* tetragonal Ag2BiGaSe4 (I-4): PBE0 (remark: without LO-TO splitting) ω_max(Γ) 225 1/cm
* orthorhombic ordered PbSe0.5S0.25Te0.25 (Cmmm): SevenNet-l3i5 (machine-learned potential) (remark: without LO-TO splitting) ω_max(Γ) 158 1/cm
* rhombohedral HgSnF6 (R-3): PET-MAD-S 1.6 (machine-learned potential) (remark: without LO-TO splitting) ω_max(Γ) 580 1/cm
* monoclinic In2BAlSb4 (Pm): r²SCAN (remark: without LO-TO splitting) ω_max(Γ) 472 1/cm
* VOCl2Br (C2/m): rVV10 (remark: without LO-TO splitting) ω_max(Γ) 390 1/cm
* orthorhombic ordered Sn0.125Si0.875 (Amm2): r²SCAN (remark: without LO-TO splitting) ω_max(Γ) 495 1/cm
* hexagonal La2PtPdP2 (P-6m2), (0001)-plane biaxial strain: -2%: PBEsol (remark: without LO-TO splitting) ω_max(Γ) 322 1/cm
* Sr2CoZnO2Se2 (P3m1), -1.5% uniaxial strain along [11-20]: CHGNet 0.3.0+D3(BJ) (machine-learned potential) (remark: not the ground state; without LO-TO splitting) ω_max(Γ) 549 1/cm
* tetragonal BaAu2Ga2 (I4/mmm): r²SCAN (remark: without LO-TO splitting) ω_max(Γ) 162 1/cm
* trigonal SnPb2Se3 (P-3m1): r²SCAN (remark: without LO-TO splitting) ω_max(Γ) 155 1/cm
* tetragonal AuCu2SbS4 (I-42m): r²SCAN (remark: doubtful: the cell may not be fully relaxed; without LO-TO splitting) ω_max(Γ) 321 1/cm
* monoclinic TiAl7 (P2/m): PBEsol (remark: without LO-TO splitting) ω_max(Γ) 346 1/cm
* monoclinic ordered Sr0.5Ca0.5O2 (P2/c): SevenNet-0 (machine-learned potential) (remark: without LO-TO splitting) ω_max(Γ) 865 1/cm
* AgCuCdSnSeS3 (P1), +1.5% biaxial strain in the (010) plane: PBEsol (remark: without LO-TO splitting) ω_max(Γ) 305 1/cm
* tetragonal Pb2MgCrO6 (I4/m): PET-MAD-S 1.6 (machine-learned potential) (remark: without LO-TO splitting) ω_max(Γ) 727 1/cm
* BiSeO (I4/mmm): PBEsol (remark: without LO-TO splitting) ω_max(Γ) 389 1/cm
* Hf2V3Co (R-3m), +2% uniaxial strain along [11-20]: SevenNet-0 (machine-learned potential) (remark: without LO-TO splitting) ω_max(Γ) 245 1/cm
* tetragonal Al4RhNi (I422): PET-OMat-S (machine-learned potential) (remark: without LO-TO splitting) ω_max(Γ) 377 1/cm
* TlNbOBr4 (C2), +1.8% shear strain between [010] and [100]: r²SCAN+rVV10 (remark: without LO-TO splitting) ω_max(Γ) 695 1/cm
* orthorhombic ZrMoN2 (Amm2): PBEsol (remark: without LO-TO splitting) ω_max(Γ) 631 1/cm
* NbMnFeSn (F-43m): r²SCAN (remark: without LO-TO splitting) ω_max(Γ) 281 1/cm
* Cd4HgTe5 (R3m): PBEsol (remark: without LO-TO splitting) ω_max(Γ) 157 1/cm
* tetragonal Cs2PbF2At2 (I4/mmm), pressure: 1.5 GPa: r²SCAN (remark: without LO-TO splitting) ω_max(Γ) 162 1/cm
* Ta2V4CN2 (C2): SevenNet-0 (machine-learned potential) (remark: without LO-TO splitting) ω_max(Γ) 582 1/cm